Calculated properties

(112̄0)-oriented rhombohedral As1 Ba2 Ga1 Pt6 surface [R3̄m], 13.4 Å film
functional: r²SCAN
electron work function: 4.26 eV

trigonal Ru1 Ta2 [P3̄m1], Ti substituting for Ta (next to 5 Ru and 3 Ta), 1 in 24
functional: MACE-MPA-0 (machine-learned potential)
energy of substitution: -0.47 eV

(100)-oriented tetragonal As1 P1 U1 surface [P4/nmm], 7.6 Å film
functional: PBEsol
electron work function: 4.17 eV

(101)-oriented tetragonal Mn1 Nb5 surface [P4/mmm], 9.1 Å film
functional: HSE06
electron work function: 3.50 eV

(110)-oriented chalcopyrite Ga₀.₅Al₀.₅As surface, 14.0 Å film
functional: HSE06
EA: 4.13 eV

tetragonal Cs2 H4 Pt1 [P4₂/mnm], neutral vacancy on the Cs sublattice, 28-atom cell, from the pure elements
functional: MACE-MPA-0+D3(BJ) (machine-learned potential)
E_f: 2.09 eV

Ag5Ga4 [I4/mmm], (110) surface, 14.0 Å film
functional: GAM
remark: doubtful
DOS near EF (about ±0.2 eV): 0.307 states/eV per atom

(112̄0)-oriented rhombohedral Ag1 Mn1 Se2 surface [R3m], 7.3 Å film
functional: PBEsol
remark: not the ground state
⟨dNN⟩: 2.455 Å
vertical distance between the film's topmost and bottommost nuclei: 5.890 Å
smallest interatomic separation: 2.407 Å

(001)-oriented orthorhombic perovskite yttrium indate surface, 10.9 Å film
functional: r²SCAN
EA: 3.37 eV

rhombohedral Co1 Mg1 O3 [R3̄]
functional: vdW-DF
max. atomic spin moment ms: 0.712 μB

CaZnAs [C2/m]
functional: HSE06
computed band-gap energy: 0.78 eV

Mg7CuO8 [P4/mmm], neutral Mg vacancy (site 3 of 4), 32-atom cell
functional: PBEsol+DMFT
remark: doubtful: the result may owe much to the strain of another method's geometry
maximum long-time d-shell magnetic moment in the paramagnetic phase: 0.037 μB
maximum instantaneous local moment of a d shell: 0.856 μB